Sr0.35Ba0.65WO4 (I41/a), random alloy by hybrid DFT (HSE06) => calculated band gap 6.25 eV